Simulation summary

[DFT-r2SCAN] ordered Ge0.5Si0.5O2 [P2_1, #4]: lowest optical phonon at the zone centre (negative if imaginary) = 68.98 cm⁻¹
[DFT-PBEsol] BSb (boron antimonide), freestanding sheet, +1% equibiaxial in-plane strain: lowest optical phonon at the zone centre (negative if imaginary) = 112.1 cm⁻¹